Calculated properties

crystal	symmetry	theory	remark	average electron effective mass [m_e]
MgBePbGeP₄	I4̄	HSE06 hybrid DFT	-	0.35
Ag₂B₂TeSe₃	P1	r2SCAN meta-GGA	-	0.34
HgVO₃ (mercury vanadium oxide)	P1̄	LDA+U	doubtful	1.30
SnSe₅ (tin selenide)	C2/m	TASK	-	0.35
In₄Sb₄Se₃S	Cm	r²SCAN+D3(BJ)	-	0.41
GaAl₄P₄As	Imm2	PBEsol+D3(BJ)	doubtful	0.32
MgCd₃Se₄ (magnesium cadmium selenide)	P4̄3m	r2SCAN meta-GGA	-	0.14
strontium orthogermanate (Sr₂GeO₄)	I4/mmm	DFT (PBEsol)	-	0.40